Br2 Cl2 Li2 Mg1 (Cmmm)
functional: TM
Li2MgBr4–Li2MgCl4 mixing energy (Cmmm endmembers as reference): 9.836 meV atom⁻¹